Computed values

| formula | space group | functional | volume [Å³ per atom] |
|---|---|---|---|
| F6IrKRb | P312, No. 149 | r2SCAN meta-GGA | 20.2 |
| PtCuSi | Pnma | r2SCAN meta-GGA | 14.4 |
| AuInPtTe3 | Cmcm, No. 63 | r²SCAN+rVV10 | 24.9 |
| AuPd2Sb | P4/mmm, No. 123 | r2SCAN meta-GGA | 17.5 |